Simulation summary

tetragonal TiGa3(001) with a fcc Al(100) overlayer was studied in r2SCAN+rVV10, where its work of separation per unit area equals 2.92 J/m^2, its minimum interfacial distance equals 2.59 Å and its contact potential difference V_CPD equals 0.0190 eV.
cuprite Cu2O(111) with a rhombohedral RbHoO2(0001) overlayer was studied in r2SCAN+rVV10, where its work of separation per unit area equals 0.376 J/m^2, its minimum interfacial distance equals 3.01 Å and its interface dipole potential equals -2.69 eV.
Within r2SCAN+rVV10, Nb(110) on Ta2C(01−11) (anti-CdI2 structure) is found to have an interface separation energy of 4.21 J/m^2, a work of adhesion Wad (at most 2γ_metal) of 4.21 J/m^2, a θc of 45.7 deg and a separation between the metal and substrate slabs of 2.16 Å.
rhombohedral MgTiO3(0001) with a β-Mo2N(100) overlayer was studied in r2SCAN+rVV10 (remark: this method failed a lab check: work of separation), where its work of separation per unit area equals 0.855 J/m^2.